Simulation summary

crystal  system  method  remark  energy barrier with respect to the adsorbed state [eV]
aminated m-HfO2(001) with 3.8 bridging NH2/nm² and 3.8 bridging OH/nm²  reaction N-H* + Hf(NMe2)4 → N-Hf(NMe2)3* + HNMe2 (Hf(NMe2)4 = tetrakis(dimethylamido)hafnium), cell footprint 1.06 nm²  ωB97M-V//r2SCAN+rVV10  r2SCAN+rVV10 missed its lab check on barriers; crowded by its periodic images; the slab has a lower form  0.80